DFT results

Within HSE06 with spin-orbit coupling where it matters, averaged at 300 K, GeSe (space group R-3m) (carriers: holes) is found to have a ⟨m$_{h}$*⟩ (HSE06) of 0.49 m₀. orthorhombic Sb$_{2}$Se$_{3}$ (space group Pnma) was studied in HSE06 with spin-orbit coupling where it matters, averaged at 300 K, over all directions, where its ⟨m$_{h}$*⟩ (HSE06) equals 0.93 m₀.